Compound & Symmetry & System & Theory & Remark & Result & observed \\
\hline
Cs2LuAgBr6 & Fm-3m, cubic & - & HSE06+BSE & doubtful & binding energy of the lowest direct exciton 0.756 eV; refractive index at 589 nm with excitons 2.015 & - \\
CsZnBiF6 & P312, trigonal & -0.5% biaxial strain in the (10-10) plane & G0W0+BSE & - & binding energy of the lowest direct exciton 1.800 eV; energy of the lowest bright exciton 6.308 eV; refractive index at 589 nm with excitons 1.531 & - \\
ilmenite LiNbO3 & - & -0.5% biaxial strain in the (0001) plane & HSE06+BSE & - & binding energy of the lowest direct exciton 0.989 eV; energy of the lowest bright exciton 4.553 eV; refractive index at 589 nm with excitons 2.216 & unstrained LiNbO3 (R3c): refractive index 2.2 (at 1060 nm, 298 K) \\
ordered Sn0.5Si0.5O2 & I-4, tetragonal & +4.5% biaxial strain in the (001) plane & HSE06+BSE & - & binding energy of the lowest direct exciton 1.556 eV; energy of the lowest bright exciton 4.025 eV; refractive index at 589 nm with excitons 1.682 & - \\
TlHgFCl2 & P21/m & - & HSE06+BSE & - & binding energy of the lowest direct exciton 0.964 eV; refractive index at 589 nm with excitons 2.270 & - \\
Zn2TiGeO6 & R3 & - & HSE06+BSE & - & binding energy of the lowest direct exciton 0.819 eV; energy of the lowest bright exciton 3.950 eV; refractive index at 589 nm with excitons 2.229 & - \\
Sr2MoO5 & C2, monoclinic & at 6 GPa & HSE06+BSE & - & binding energy of the lowest direct exciton 2.028 eV; energy of the lowest bright exciton 3.139 eV; refractive index at 589 nm with excitons 1.978 & - \\
CaC2-type BaO2 & - & - & HSE06+BSE & - & binding energy of the lowest direct exciton 0.747 eV; refractive index at 589 nm with excitons 1.922 & refractive index 1.85 (at 589 nm, greatest principal value) \\